First-principles data

* VCoO4 in Cmcm, neutral oxygen vacancy: r2SCAN+U vacancy formation energy of the most electronegative element 3.47 eV, total magnetic moment difference (cell with one vacancy minus perfect cell) 2 μ_B
* BeRh2O4 in Pnma, neutral O vacancy: HSE06 vacancy formation energy of the most electronegative element 3.80 eV, total magnetic moment difference (cell with one vacancy minus perfect cell) 0.00 μ_B
* Ta6Hf10C15 in Im-3m, neutral carbon vacancy: r2SCAN vacancy formation energy of the most electronegative element 1.61 eV, total magnetic moment difference (cell with one vacancy minus perfect cell) 0.00 μ_B
* FeNiSi2 in P21, neutral Si vacancy: r2SCAN vacancy formation energy of the most electronegative element 1.80 eV, total magnetic moment difference (cell with one vacancy minus perfect cell) 1.61 μ_B
* Nb2SrO4 in Pbcm, neutral oxygen vacancy: HSE06 vacancy formation energy of the most electronegative element 5.73 eV, total magnetic moment difference (cell with one vacancy minus perfect cell) 0.00 μ_B
* Na2IrN in Immm, neutral N vacancy: r2SCAN vacancy formation energy of the most electronegative element 3.71 eV, total magnetic moment difference (cell with one vacancy minus perfect cell) 0.81 μ_B
* ZrAs2O7 (zirconium pyroarsenate) in P2_1, neutral oxygen vacancy: r2SCAN vacancy formation energy of the most electronegative element 2.42 eV, total magnetic moment difference (cell with one vacancy minus perfect cell) 0.00 μ_B
* Pt5Ca in P6/mmm, neutral platinum vacancy: r2SCAN vacancy formation energy of the most electronegative element 1.13 eV, total magnetic moment difference (cell with one vacancy minus perfect cell) 0.00 μ_B
* TiTaC2 in R-3m, neutral C vacancy: r2SCAN vacancy formation energy of the most electronegative element 0.73 eV, total magnetic moment difference (cell with one vacancy minus perfect cell) 0.00 μ_B